First-principles data

Formula & Space group & System & Functional & Remark & Result \\
\hline
Ir(111)-(2×2) with 0.25 ML of O in fcc sites & - & surface Ir atom (bonded to 9 Ir, and to Cl of the adsorbate; 1.2 Å below the adsorbate-free surface's top heavy atom) beside reacted SiMe3Cl (split into C3H9Si (on O) and Cl (on Ir)), surface coverage 0.98 nm⁻² & r²SCAN on r²SCAN+rVV10 geometries & other products may be lower & Bader charge of Ir (ground state) 0.13 e; Bader charge of Ir (with the core hole, counting its charge) -0.04 e \\
neutral complex [Cd(NO3)(OH)(H2O)4] in water & - & distorted octahedral, singlet, ligand bound by 1 O; ligand, in any protonation state: nitrate & B3LYP-D4/C-PCM with no outer waters & - & bond length from Cd to the ligand's O 2.463 Å; bond length from Cd to hydroxide 2.152 Å; shortest bond length from Cd to water 2.328 Å; longest bond length from Cd to water 2.586 Å \\
a Si dangling bond (backed by three Si) with added F near the interface of Si2N2O on Si(001) & - & 1.0 Å into the Si from interface 2 & r²SCAN & one site in one model; the site was built around H, so may be tight; a lower structure may be missing; not checked against measurements & passivation reaction energy (negative if exothermic) exchanging atoms with F2 molecules (Fermi level at mid-gap of Si) -4.65 eV; passivation reaction energy (negative if exothermic) from HF, releasing 1/2 H2 (Fermi level at mid-gap of Si) -1.83 eV \\
W5Si3 & I4/mcm & interstitial W, having pushed one Si off its site & LAK + defect scattering theory & not checked against measurements; less reliable, as a host atom has left its site; spin-orbit coupling would change it & residual resistivity in the dilute limit (averaged over directions) 123 μΩ cm per at.% \\
Al(CH3)2(a) + WBr5(a) → Al(CH3)2Br(a) + WBr4(a) on a W(110) surface & - & - & rev-vdW-DF2 & this method missed its lab check; close to its periodic image, so may depend on the cell's size; only an estimate, as no saddle converged; a reactant or product has no intact minimum; the top lies below the separated reactants or products & activation barrier from the separately adsorbed reactants -0.27 eV \\
the aqueous cleavage of the Ga-O bond of [Ga(OH)3-OSi(OH)3]⁻ (a cluster model of a silicate of Ga) by HF & - & 3 further explicit waters, etchant at 1 mol/L, a path on which the metal first binds the new group & ωB97M-V/SMD//B3LYP-D4 & this method missed its lab check; includes the metal's uptake of water; the metal may hold too few waters; forms with a further bridge, which can be much lower, were left out & electronic energy of the reactant complex relative to the separated reactants -82.2 kJ/mol; electronic energy of the first transition state relative to the separated reactants (Ga-F forms) -54.0 kJ/mol; electronic energy of the first intermediate relative to the separated reactants (with the bond whole and a new group other than water on the metal) -94.9 kJ/mol; electronic energy of the second transition state relative to the separated reactants (2 H transfers) -38.3 kJ/mol; electronic energy of the second intermediate relative to the separated reactants (with the bond whole and a new group other than water on the metal) -67.2 kJ/mol; electronic energy of the third transition state relative to the separated reactants (Ga-O breaks) -61.5 kJ/mol \\
clean (10-10)-oriented GaN surface & - & reaction C3H8(g) → CH(CH3)2* + H* (dissociative adsorption; CH(CH3)2 goes to the Ga atom and H to the N atom) at two bonded surface atoms (bare Ga and bare N), 1.32 nm² supercell & r²SCAN+rVV10 & not checked against measurements & adsorption energy before reaction (negative if bound) -0.54 eV; reaction energy (from the separated reactants to the product) -1.76 eV \\
In-Ga-Zn oxide (amorphous, 2:2:1 metal atomic ratio) & - & Zn atom (bonded to 5 O at 1.89 to 2.22 Å), sample 6, generated by quenching, no defect introduced & HSE06 on r²SCAN geometries & such values missed their lab check; a learned potential made the glass; the sign means little, as η is near 1 & quadrupole coupling C_Q of ⁶⁷Zn -32.7 MHz \\
stack of amorphous HfO2 on monolayer WSe2 & - & heterointerface 1 & HISS & one small model of the interface; the same calculation in HSE06 missed its lab check & valence band offset (VBM of monolayer WSe2 less that of amorphous HfO2) 2.90 eV; conduction band offset (CBM of amorphous HfO2 less that of monolayer WSe2) 1.64 eV \\
SiHCl_ads on molybdenum (110) & - & - & rev-vdW-DF2 & - & net Bader charge on the adsorbate -0.49 e; work function change on adsorption (one adsorbate per 1.12 nm²) 0.23 eV; highest harmonic wavenumber of the adsorbate 1532 cm-1 \\
CH2CH + O → C2H2 + OH reaction with all species adsorbed on Ru(10-15) & - & - & RPBE//rev-vdW-DF2 & - & activation barrier from the separately adsorbed reactants 1.41 eV \\
amorphous InGaZnO4 generated with a cooling rate of 3 K/ps & - & O atom (neighbours Ga at 1.86 Å (which has 4 O), Ga at 1.91 Å (5 O), Zn at 2.00 Å (4 O)), quenched, defect-free, sample ID 3, 1 eV broadening applied, energy calibrant: measured ZnO peak & r²SCAN with half a core hole & such values missed their lab check; a learned potential made the glass & onset of the O K-edge absorption (where the cross-section reaches 0.25 Mb) 532.48 eV; centroid of the O K-edge absorption (over 528 to 548 eV) 539.01 eV; peak energy of the O K-edge absorption (1st of 3 peaks) 535.2 eV; peak energy of the O K-edge absorption (2nd of 3 peaks) 538.5 eV; peak energy of the O K-edge absorption (3rd of 3 peaks) 540.4 eV \\
w-aluminum nitride & - & Ba_Al center, [defect] = 1×10²⁰ cm⁻³, q = -1, ignoring scattering from mobile carriers & r²SCAN + T-matrix and Boltzmann transport & this method missed its lab check on dopants that give free carriers; the defect's scattering is probably a little low & lattice thermal conductivity at 300 K (perpendicular to c) 98.4 W/(m K); lattice thermal conductivity at 300 K (along c) 104 W/(m K) \\
HfZrO4 & P-1 & Al on Hf's site, an ordered alloy & r²SCAN with HSE06 band edges + a polaron self-interaction correction & a charge may not be stable; such peaks were too low in GaN; this method missed its lab check on levels & emission peak if radiative (electron capture at charge 0) 3.07 eV \\
CoSi2(111) (bare, Si-Co-Si termination) & - & surface Si atom (bonded to 2 Co and 3 Si, and to F of the adsorbate; level with the adsorbate-free surface's top heavy atom) beside reacted F2 (split into 2 × F (on Si)), surface coverage 0.91 nm⁻² & PBEsol ΔSCF on r²SCAN+rVV10 geometries & its lab check passed, but had no case like this; other products may be lower & core-level Si 2p3/2 binding energy (from the Fermi level, calibrated to one measured line) 99.96 eV; core-level Si 2p3/2 binding-energy shift (relative to the substrate's own line) 0.38 eV \\
supported Al_6 cluster on 1L PtSe2 (1T polytype) & - & energetically preferred 3D or upright adsorption geometry & r²SCAN+rVV10 & - & shortest Al-Al distance within the cluster 2.54 Å; shortest distance to a surface Se atom 2.44 Å; net Bader charge on the cluster 4.59 e; net Hirshfeld spin moment on the cluster 0.0 μB; adhesion energy against the free cluster frozen in this shape (positive if bound) 5.47 eV \\
Pd2Si (palladium silicide) & No. 189 & (20-21) surface, outer planes as cut: Pd/Pd2Si/Si/Pd at depths of 0.0/0.1/0.4/0.5 Å & r²SCAN+rVV10//rev-vdW-DF2 & not checked against measurements & surface energy (at mid-range chemical potentials) 2.1 J/m² \\
bare amorphous Al2O3 & - & reaction AlCl3(NH3)* + 3 H* (on O) → Al vacancy holding 3 H + AlCl3(NH3)(g) at a top Al atom (originally bonded to 3 O), 1.11 nm² cell & rev-vdW-DF2//r²SCAN+rVV10 & not checked against measurements; a state may be metastable; one patch of a glass that a learned potential made & desorption energy of the etch product 2.39 eV \\
the gas-phase ligand exchange TaF5 + AlI3 → TaF4I + AlFI2 & - & - & collision-limit rate theory on ωB97M-V//ωB97X-D3(BJ) & not checked against measurements; no saddle was found, and the real rate may be far lower & log10 of an upper bound on the reaction probability per collision (100 °C, high-pressure limit) -1.3; log10 of an upper bound on the reaction probability per collision (200 °C, high-pressure limit) -0.9; log10 of an upper bound on the reaction probability per collision (300 °C, high-pressure limit) -0.6; log10 of an upper bound on the reaction probability per collision (400 °C, high-pressure limit) -0.4 \\
amorphous SiO2 surface with an OH density of 4.1 nm⁻² & - & bis(ethylbenzene)molybdenum adsorbed on a full inhibitor layer of butylphosphonic acid (bound by BuPO3H2 + OH* → PC4H10O3* + H2O; 3.4 per nm²), less one molecule per cell,, surface cell area 1.45 nm², p = 10 Pa & transition-state theory on optB88-vdW//r²SCAN+rVV10 & not checked against measurements; a better pose may have been missed; one patch of a glass that a learned potential made; the slab has a lower form; with estimated vibrations & log10 of the equilibrium fractional coverage by the intact molecule, ignoring reactions (250 °C) -2.7 \\
thermal ALD of NbSi2 on Si-terminated NbSi2(10-12) from NbBr5, then SiH2Cl2 & - & doses: 10 Pa for 2 s then 100 Pa for 10 s, with 5 s purges & a mean-field microkinetic model on optB88-vdW//rev-vdW-DF2 (worse than guessing on published processes) & this model missed its lab check; some by-products' volatility is assumed; saturation is unsure, as dense layers rebuild the surface; etching; that may be false, as this functional puts deposition too far uphill; the amount may depend on the film's assumed reach & net Nb growth per cycle (200 °C) -2.6 atoms/nm²; net Si growth per cycle (200 °C) -5.2 atoms/nm²; net Nb growth per cycle (300 °C) -5.0 atoms/nm²; net Si growth per cycle (300 °C) -10 atoms/nm²; net Nb growth per cycle (400 °C) -5.0 atoms/nm²; net Si growth per cycle (400 °C) -10 atoms/nm² \\
amorphous HfO2 surface with an OH density of 6.7 nm⁻² & - & HfI4 adsorbed on a full inhibitor layer of butylphosphonic acid (bound by BuPO3H2 + OH* → PC4H10O3* + H2O; 3.3 per nm²), surface cell area 1.19 nm² & transition-state theory on rev-vdW-DF2//r²SCAN+rVV10 & not checked against measurements; one patch of a glass that a learned potential made; with estimated vibrations & log10 of the rate constant of molecular desorption in s⁻¹ (150 °C) 12.8 \\
indium gallium oxide (amorphous, 3 In per 1 Ga) & - & mean spectrum of 8 random O atoms, quenched, defect-free, sample ID 1, 1 eV broadening applied, energy calibrant: measured ZnO peak & r²SCAN with half a core hole & not checked against measurements; a learned potential made the glass & peak cross-section of the O K-edge absorption (1st of 2 peaks) 0.99 Mb; peak cross-section of the O K-edge absorption (2nd of 2 peaks) 0.93 Mb \\
an isolated pair of neutral He and Be atoms & - & lowest electronic state found, positive if the Be end is positive & scalar-relativistic r²SCAN & - & dipole moment (0.6 Å apart) -1.55 D; dipole moment (0.7 Å apart) -1.78 D; dipole moment (0.8 Å apart) -1.95 D; dipole moment (0.9 Å apart) -2.05 D; dipole moment (1 Å apart) -4.42 D; dipole moment (1.1 Å apart) -4.40 D \\
La3Tl5 & No. 63 & r2SCAN-relaxed structure, b < a < c & r²SCAN + spin-orbit coupling + Boltzmann transport with a constant relaxation time & the same calculation in r2SCAN missed its lab check on Hall coefficients for a constant mean free path & ordinary weak-field Hall coefficient at 295 K (negative if electron-like) (field along a) -1.43 ×10⁻¹⁰ m³/C; ordinary weak-field Hall coefficient at 295 K (negative if electron-like) (field along b) -7.16 ×10⁻¹⁰ m³/C; ordinary weak-field Hall coefficient at 295 K (negative if electron-like) (field along c) 0.214 ×10⁻¹⁰ m³/C; ordinary weak-field Hall coefficient at 295 K (negative if electron-like) (averaged over directions) -2.79 ×10⁻¹⁰ m³/C \\
clean anatase TiO2(101) surface & - & etch step Br2(g) → Br (on 1 O) + Br (on 1 Ti) (Br2 breaking its Br-Br bond), cell area 1.16 nm² & transition-state theory on r²SCAN+rVV10 & not checked against measurements; a lower path may exist & log10 of the rate of crossing the barrier in s⁻¹ (from the gas at 1 Torr, per free site, 25 °C) -8.4; log10 of the rate of crossing the barrier in s⁻¹ (from the gas at 1 Torr, per free site, 250 °C) -3.8; log10 of the rate of crossing the barrier in s⁻¹ (from the gas at 1 Torr, per free site, 600 °C) -1.3; log10 of the rate constant of crossing the barrier in s⁻¹ (from the adsorbed state, 25 °C) -6.1; log10 of the rate constant of crossing the barrier in s⁻¹ (from the adsorbed state, 250 °C) 1.8; log10 of the rate constant of crossing the barrier in s⁻¹ (from the adsorbed state, 600 °C) 6.0 \\
otherwise H-covered Si(110) & - & band of the rock of SiH3 bonded to Ge (2 modes per cell) at the reacting site after the step SiH4(g) → SiH3* + H* (at two bonded surface atoms (bare Ge and bare Ge)), 1.3 nm² cell & r²SCAN+rVV10 & the product may have lower forms & harmonic wavenumber of the band's lowest mode 515 cm-1; harmonic wavenumber of the band's highest mode 523 cm-1 \\
the reaction AlCl2I* → AlClI* + Cl* on Al/Sc-terminated Al3Sc(111) & - & - & r²SCAN+rVV10//rev-vdW-DF2 & the same calculation in rev-vdW-DF2 missed its lab check & activation barrier from the adsorbed reactant 0.38 eV; energy of the transition state relative to the gas-phase reactant -1.87 eV \\
ligand exchange [V(H2O)6]³⁺ + F⁻ → [VF(H2O)5]²⁺ + H2O in water & - & - & r²SCAN-D4/SMD//B3LYP-D4 with 12 explicit outer waters & the same calculation in ωB97M-V/SMD missed its lab check; the method's mean absolute error on like measurements is 1.9 log units & log10 of the binding constant at 25 °C 4.1 \\
polar dissociation of an isolated InHFCl molecule to InFCl⁺ and H⁻ by electron impact & - & - & ωB97M-V//ωB97X-D3(BJ) & not checked against measurements & thermochemical threshold energy at 0 K 10.64 eV \\
TiCpCl adsorbed on Si-terminated C54-TiSi2(111) & - & - & r²SCAN+rVV10//rev-vdW-DF2 & the same calculation in rev-vdW-DF2 missed its lab check & formation energy (against Ti(s), CH4(g), HCl(g) and H2(g)) 2.77 eV \\
gas-phase ion-pair formation e⁻ + Ti(NCO)(OMe)3 → Ti(NCO)(OMe)2⁺ + OCH3⁻ + e⁻ & - & - & ωB97M-V//ωB97X-D3(BJ) & not checked against measurements & thermochemical threshold energy at 0 K 9.76 eV \\